DFT results

r2SCAN meta-GGA run on Hg2CdTe2S in Imm2, No. 44, carriers: holes, per-atom: 0.1 finished: superconducting temperature with 0.1 holes per atom in r2SCAN = 0.0 K, superconducting temperature by anisotropic theory with 0.1 holes per atom in r2SCAN = 0.0 K, electron-phonon coupling λ with 0.1 holes per atom in r2SCAN = 0.21, logarithmic mean energy of the phonons that couple with 0.1 holes per atom in r2SCAN = 5.4 meV
r2SCAN meta-GGA run on ordered Hg0.25Zn0.75Te in I-42m, No. 121, carriers: holes, per-atom: 0.1 finished: superconducting temperature with 0.1 holes per atom in r2SCAN = 0.0 K, superconducting temperature by anisotropic theory with 0.1 holes per atom in r2SCAN = 0.0 K, electron-phonon coupling λ with 0.1 holes per atom in r2SCAN = 0.26, logarithmic mean energy of the phonons that couple with 0.1 holes per atom in r2SCAN = 7.8 meV
r2SCAN meta-GGA run on ScInTe3 in R3c, No. 161, carriers: holes, per-atom: 0.1 finished: superconducting temperature with 0.1 holes per atom in r2SCAN = 2.3 K, superconducting temperature by anisotropic theory with 0.1 holes per atom in r2SCAN = 2.4 K, electron-phonon coupling λ with 0.1 holes per atom in r2SCAN = 0.75, logarithmic mean energy of the phonons that couple with 0.1 holes per atom in r2SCAN = 5.5 meV